With SevenNet-l3i5 (machine-learned potential), we obtain for tetragonal Ni3PtSi8 [P4/mmm] a volume of 14 Å^3/atom.